Calculated properties

[RPBE] single Ni atom adsorbed at an A-type, square-microfaceted step of Ir(111) (remark: the same calculation in r2SCAN+rVV10 missed its lab check on barriers; functionals disagree on its spin): hopping activation energy on the upper side of the step, on the terrace = 0.186 eV, energy barrier for hops parallel to the step, at its lower edge = 0.753 eV, E_hop for descent over the step (from the upper edge) = 0.347 eV, Ehrlich–Schwöbel barrier via hopping (saddle-point energy at the step minus that on the terrace) = 0.040 eV, E_ex for descent of the step (from the upper edge) = 0.976 eV, Ehrlich-Schwoebel (ES) barrier, exchange mechanism, as descent saddle minus terrace saddle = 0.668 eV
[binary-encounter-Bethe (BEB) theory on G0W0 levels//ωB97X-D3(BJ)] gaseous MnMe, name: methylmanganese (remark: not checked against measurements; a ground state's spin is unsure): σ_ion (total, electron impact, 8 eV) = 0.257 Å², σ_ion (total, electron impact, 10 eV) = 0.696 Å², σ_ion (total, electron impact, 12 eV) = 1.29 Å², σ_ion (total, electron impact, 15 eV) = 2.32 Å², σ_ion (total, electron impact, 20 eV) = 3.96 Å², σ_ion (total, electron impact, 30 eV) = 5.99 Å²